With DFT (LDA), we obtain for the (100) surface of Cs2NiH4 (I4/mmm) (6.1 Å film) an E_vac − E_CBM of 1.10 eV. Calculations on the FeAsTe(100) surface (P21/c) (11.2 Å thick film) with hybrid DFT (HSE06) yield an E_vac − E_CBM of 4.21 eV. With r2SCAN+rVV10, we obtain for the tin(IV) oxide(001) surface (Fd-3m) (8.9 Å thick film) an E_vac − E_CBM of 4.95 eV. Measurements on SnO2 (P42/mnm) find an electron affinity of 4.5 eV. Calculations on a 2D sheet of BiSb2GaTe6 (Cm) (3-layer stack) with BEEF-vdW yield an E_vac − E_CBM of 4.55 eV. With hybrid DFT (HSE06), we obtain for the (010) surface of Pb2SeTe (C2/m) (11.1 Å film) an E_vac − E_CBM of 4.14 eV. Calculations on the SrCa2Te3(001) surface (Immm) (13.6 Å thick film) with vdW-DF3-opt2 yield an E_vac − E_CBM of 3.29 eV. With HISS, we obtain for a (110) surface slab of lanthanum dititanate (about 12 Å thick, orientation given in the ordered crystal's axes, with selenium in place of the outermost oxygen) an E_vac − E_CBM of 2.87 eV. With DFT (PBEsol), we obtain for a (001) surface slab of cesium tetrahydridoborate (about 14 Å thick, orientation given in the ordered crystal's axes, with chlorine in place of the outermost hydrogen) an E_vac − E_CBM of 3.00 eV. With DFT (PBEsol), we obtain for a (110) surface slab of Cs2In2As2S (around 12 Å in thickness, indices relative to the ordered structure's axes) an E_vac − E_CBM of 2.39 eV. With HISS, we obtain for the monoclinic zirconium(IV) oxide(110) surface (7.3 Å thick film) an E_vac − E_CBM of 1.47 eV. Measurements on ZrO2 (phase not stated) find an electron affinity of 2.5 eV. Calculations on the Li2CaAg2P2(10-11) surface (R-3m) (10.9 Å thick film) with hybrid DFT (HSE06) yield an E_vac − E_CBM of 2.89 eV. With DFT (LDA), we obtain for the Na4AgI5(11-20) surface (R-3m) (8.9 Å thick film) an E_vac − E_CBM of 2.58 eV. With N12, we obtain for the LiC2HO2(010) surface (P-1) (9.4 Å thick film) an E_vac − E_CBM of 2.91 eV. With DFT (PBEsol), we obtain for the Ag3PTe4(100) surface (Pmn21) (13.0 Å thick film) an E_vac − E_CBM of 4.11 eV. With HISS, we obtain for the (11-20) surface of Ge2HfTiO6 (R3m) (8.4 Å film) an E_vac − E_CBM of 2.39 eV. With DFT (LDA), we obtain for the MgTiN2(10-10) surface (R-3m) (3.5 Å thick film) an E_vac − E_CBM of 3.53 eV. With DFT (PBEsol), we obtain for the (100) surface of CdZn2S3 (Imm2) (5.8 Å film) an E_vac − E_CBM of 3.80 eV. Calculations on the LaAuO(101) surface (P4/nmm) (7.0 Å thick film) with hybrid DFT (HSE06) yield an E_vac − E_CBM of 2.83 eV. With DFT (PBEsol), we obtain for a neutral Se vacancy (site 1 of 2) in a sheet of ReSeTe (36-atom cell) an E_vac − E_CBM of 4.26 eV. Calculations on the zinc blende aluminium arsenide(110) surface (8.0 Å thick film) with DFT (PBEsol) yield an E_vac − E_CBM of 4.35 eV. In experiments on AlAs (F-43m), the electron affinity is 3.5 eV (approximate value). With DFT (PBEsol), we obtain for the barite-type strontium sulphate(001) surface (10.3 Å thick film) an E_vac − E_CBM of 1.71 eV. With WC, we obtain for the KHgSe(001) surface (C2/m) (14.5 Å thick film) an E_vac − E_CBM of 2.49 eV. Calculations on the CdGa2SnO6(001) surface (C2/c) (5.5 Å thick film) with DFT (PBEsol) yield an E_vac − E_CBM of 4.85 eV. With HSEsol, we obtain for the ScHfTaO6(100) surface (P42nm) (4.8 Å thick film) an E_vac − E_CBM of 3.32 eV. Calculations on the Al5As2Sb3(11-20) surface (R3m) (8.4 Å thick film) with hybrid DFT (HSE06) yield an E_vac − E_CBM of 4.02 eV. With vdW-DF-C09, we obtain for the (100) surface of Sn3O4 (Pbam) (14.6 Å film) an E_vac − E_CBM of 4.37 eV. Calculations on a 2D sheet of AuInTe2 (Pccm) (1L) with DFT (LDA) yield an E_vac − E_CBM of 3.64 eV. Calculations on the Cu2GeS2Se(010) surface (Imm2) (5.6 Å thick film) with DFT (PBEsol) yield an E_vac − E_CBM of 4.69 eV. Calculations on the rhombohedral KO3I(11-20) surface (R3m) (6.2 Å thick film) with PBEsol+D3(BJ) yield an E_vac − E_CBM of 2.81 eV. With hybrid DFT (HSE06), we obtain for a Se dopant on an O site (site 1 of 3) in a sheet of arsenic dioxide (substitution level 1/16) (remark: doubtful) an E_vac − E_CBM of 3.79 eV. With DFT (PBEsol), we obtain for the (010) surface of AgZnGaTe3 (Cm) (10.8 Å film) an E_vac − E_CBM of 3.77 eV. With HSEsol, we obtain for the Na4SnSe4(101) surface (P-421c) (10.8 Å thick film) an E_vac − E_CBM of 2.67 eV.